- KLa2Te3 (P-3m1), (10-13) surface: r²SCAN+rVV10 surface energy σ 0.49 J m-2